Crystal; Symmetry; Case; Functional; Remark; Result
SrCa2SiO5; P2_1/c, no. 14; -; RPBE; +5.35 eV on another face; adsorption energy of atomic carbon at the GGA-RPBE level 4.99 eV
NiPt3Si4; Pm, no. 6; (111)-oriented surface; RPBE; -; "adsorption energy of atomic carbon at the GGA-RPBE level 2.85 eV; adsorption energy of atomic oxygen at the GGA-RPBE level -0.97 eV; difference in energy of adsorption (C minus O) at the GGA-RPBE level 3.82 eV"
Ba8SnO6; Cmcm; (010) surface; RPBE; -; adsorption energy of atomic carbon at the GGA-RPBE level 3.92 eV
EuPt2Si2; I4/mmm, no. 139; (103)-oriented surface; RPBE; -; adsorption energy of atomic carbon at the GGA-RPBE level 3.30 eV
Pr4Ni25; P6/mmm, no. 191; (10-10)-oriented surface; RPBE; -; adsorption energy of atomic carbon at the GGA-RPBE level 1.16 eV
TiNi6Pt4ZnAl8; I-4; (120) surface; RPBE; -; adsorption energy of atomic carbon at the GGA-RPBE level 2.39 eV
CaMgIrCu3; R3m, no. 160; (10-11)-oriented surface; RPBE; -; adsorption energy of atomic carbon at the GGA-RPBE level 1.98 eV
Ca12RhCu11As12; P-62m, no. 189; (11-24)-oriented surface; RPBE; -; adsorption energy of atomic carbon at the GGA-RPBE level 2.79 eV
half-Heusler TaPtGa; -; (210)-oriented surface; RPBE; -; adsorption energy of atomic carbon at the GGA-RPBE level 1.27 eV
γ''-NbNi3; I4/mmm, no. 139; (112)-oriented surface, slab: large; RPBE; -; "adsorption energy of atomic carbon at the GGA-RPBE level 2.38 eV; adsorption energy of atomic oxygen at the GGA-RPBE level -0.79 eV; difference in energy of adsorption (C minus O) at the GGA-RPBE level 3.17 eV"
Co2Te2BrCl; Pmm2, no. 25; (001)-oriented surface; RPBE; -; adsorption energy of atomic carbon at the GGA-RPBE level 3.90 eV
AcNiIrGa2; P4/nmm, no. 129; (001)-oriented surface; RPBE; relaxed again to a volume 10% larger than its try's; adsorption energy of atomic carbon at the GGA-RPBE level 3.08 eV
LaPd2Ge2; I4/mmm; (103) surface; RPBE; -; "adsorption energy of atomic carbon at the GGA-RPBE level 2.98 eV; CH3 adsorption energy (RPBE) 0.91 eV; relative adsorption energy E_ad(C) − E_ad(CH3) at the RPBE level 2.07 eV"
Zn12ScZrTi4O7N11; Pc, no. 7; (010)-oriented surface; RPBE; -; adsorption energy of atomic carbon at the GGA-RPBE level 3.74 eV
Pd8InB; P3m1, no. 156; (0001)-oriented surface, slab: large; RPBE; -; "adsorption energy of atomic carbon at the GGA-RPBE level 3.94 eV; CH3 adsorption energy (RPBE) 0.99 eV; relative adsorption energy E_ad(C) − E_ad(CH3) at the RPBE level 2.95 eV"
Pd17Se15; Pm-3m; (100) surface; RPBE; -; adsorption energy of atomic carbon at the GGA-RPBE level 3.41 eV
PrPtGa2; Cmcm, no. 63; (010)-oriented surface, slab: large; RPBE; -; "adsorption energy of atomic carbon at the GGA-RPBE level 3.12 eV; CO adsorption energy (RPBE) -0.76 eV; relative adsorption energy E_ad(C) − E_ad(CO) at the RPBE level 3.89 eV"
Co2GaB2; Immm, no. 71; (010)-oriented surface, slab: large; RPBE; -; "adsorption energy of atomic carbon at the GGA-RPBE level 3.04 eV; adsorption energy of atomic oxygen at the GGA-RPBE level 0.40 eV; difference in energy of adsorption (C minus O) at the GGA-RPBE level 2.65 eV"
Pt10Au5B2; P31m, no. 157; (0001)-oriented surface, slab: large; RPBE; -; "adsorption energy of atomic carbon at the GGA-RPBE level 3.28 eV; CH3 adsorption energy (RPBE) 0.69 eV; relative adsorption energy E_ad(C) − E_ad(CH3) at the RPBE level 2.58 eV"
VCoP; Pnma; (210) surface, slab: large; RPBE; -; adsorption energy of atomic carbon at the GGA-RPBE level 2.29 eV
Pt19Ag6Au5B4; Cm, no. 8; (001)-oriented surface; RPBE; -; "adsorption energy of atomic carbon at the GGA-RPBE level 3.82 eV; CH3 adsorption energy (RPBE) 0.94 eV; relative adsorption energy E_ad(C) − E_ad(CH3) at the RPBE level 2.89 eV"
Ni45Ag14Ge16; P-3, no. 147; (0001)-oriented surface, slab: large; RPBE; -; "adsorption energy of atomic carbon at the GGA-RPBE level 4.92 eV; CH3 adsorption energy (RPBE) 1.22 eV; relative adsorption energy E_ad(C) − E_ad(CH3) at the RPBE level 3.70 eV"
AcPdTl; Pnma; (210) surface; RPBE; -; "adsorption energy of atomic carbon at the GGA-RPBE level 3.33 eV; CH3 adsorption energy (RPBE) 0.80 eV; relative adsorption energy E_ad(C) − E_ad(CH3) at the RPBE level 2.54 eV"
Mg14Rh6IrCu21; R-3, no. 148; -; RPBE; +2.54 eV on another face; adsorption energy of atomic carbon at the GGA-RPBE level 2.83 eV